Computed values

With r2SCAN+rVV10, we obtain for a surface O atom (bonded to 3 Al, and to Si of the adsorbate; 0.1 Å below the adsorbate-free surface's top heavy atom) beside reacted SiH2Cl2 (split into SiH2 (on O) and 2 × Cl (on Al)) on clean α-Al2O3(0001) surface (areal coverage of 0.73 per square nanometer) (remark: other products may be lower) a minimum O–Al bond length of 1.88 Å, a maximum bond distance r_max(O–Al) of 2.06 Å and an O–Si bond length to the adsorbate of 1.78 Å.